DFT results

Task: estimate the r²SCAN result for LiBaCoH6 [Cm].
Answer: volume 12 Å³ per atom

Q: What does r²SCAN+rVV10 give for PdGe$_{2}$Se$_{4}$ [P2/m, monoclinic]?
A: The net moment is 0.0 μB per atom.

Q: What does HSE06+D3 give for ordered HfSe$_{0.4}$S$_{2.6}$ [P2$_{1}$/m, monoclinic]?
A: The energy of formation is -1.4 eV per atom.

Q: What does r²SCAN give for SrCa2Rh [Pnma]?
A: The density is 3.56 g/cm³, the energy above competing phases is 35 meV/atom, the cohesive energy is 3.10 eV/atom and the states at Fermi level is 0.57 per eV per atom.

Task: estimate the optB86b-vdW result for Li$_{4}$PdPt [P6/mmm, hexagonal].
Answer: density 6.71 g/cm³, energy above competing phases -3 meV/atom and states at Fermi level 0.26 per eV per atom

Q: What does an independent-particle absorption spectrum (r²SCAN+rVV10, shifted to HSE06's gap) give for K$_{3}$BAs$_{2}$ [C2/c, monoclinic] (remark: by direct transitions alone, 0.52 eV above the indirect gap)?
A: The photon energy at which absorption reaches 1 per μm is 2.63 eV.

Task: estimate the r²SCAN+rVV10 result for Ba2AcSbO6 [R-3].
Answer: energy of formation -2.9 eV per atom

Q: What does r²SCAN give for lithium hexafluoroaluminate [Pna2$_{1}$, orthorhombic]?
A: The density is 2.87 g/cm³, the energy above competing phases is -22 meV/atom and the cohesive energy is 4.83 eV/atom.

Task: estimate the r²SCAN result for rubidium bromate [R3m, rhombohedral].
Answer: change of the mean refractive index with pressure 32.31 10⁻³ per GPa, largest stress-optic coefficient 17.8 per TPa and largest acousto-optic figure of merit for longitudinal sound 33.4 10⁻¹⁵ s³/kg

Task: estimate the r²SCAN result for LuMgPd$_{2}$ [R-3m, rhombohedral].
Answer: density 9.45 g/cm³, energy above competing phases 20 meV/atom, cohesive energy 4.37 eV/atom and states at Fermi level 0.47 per eV per atom

Q: What does r²SCAN+rVV10 give for bismuth oxybromide [Pnma, orthorhombic]?
A: The highest vibration at Γ, without the longitudinal shift is 494 cm⁻¹, the strongest Raman line between 120 and 400 cm⁻¹ is 314 cm⁻¹, the scattering efficiency of the strongest Raman line between 120 and 400 cm⁻¹ is 505.2 10⁻⁹ per cm and steradian, the scattering efficiency of all the Raman lines between 120 and 400 cm⁻¹, longitudinal ones aside is 985.1 10⁻⁹ per cm and steradian and the share of the strongest Raman line between 120 and 400 cm⁻¹ in the spectrum's area is 12 %.

Q: What does r²SCAN give for GeB2O5 [Pna21]?
A: The net moment is 0.0 μB per atom.

Q: What does r²SCAN give for Na16O7 [Fm-3m]?
A: The energy of formation is -1.2 eV per atom.

Q: What does r²SCAN give for MgGa$_{2}$Ge$_{2}$O$_{8}$ [P-3, trigonal]?
A: The density is 4.39 g/cm³, the energy above competing phases is 69 meV/atom and the cohesive energy is 4.97 eV/atom.

Q: What does r²SCAN give for Au2ZnAl [Fm-3m]?
A: The density is 12.77 g/cm³, the energy above competing phases is 63 meV/atom, the cohesive energy is 3.23 eV/atom and the states at Fermi level is 0.22 per eV per atom.

Q: What does r²SCAN give for BaRh$_{3}$Cd$_{2}$ [P6/mmm, hexagonal]?
A: The energy of formation is -0.2 eV per atom.